Computed values

According to optB88-vdW, Au5Zn (space group P-62m) (-0.5% uniaxial strain along [0001]) has a N(E) within ~0.2 eV of E<sub>F</sub> of 0.278 states/eV per atom. At the r2SCAN+D3(BJ) level, InCaCl<sub>6</sub> (space group Fm-3m) shows a calculated band gap of 0.00 eV. According to r2SCAN meta-GGA, K2Cd2STeSe (space group Cm) ((001)-plane biaxial strain: +0.75%) (remark: doubtful) has a direction-averaged hole mass m<sub>h</sub> (harmonic mean) of 0.582 m₀. According to MACE-MPA-0 (machine-learned potential), SrHfSb2O8 (space group P-3m1) has a lowest Γ-point phonon frequency excluding acoustic modes (imaginary reported as negative) of -125.2 1/cm.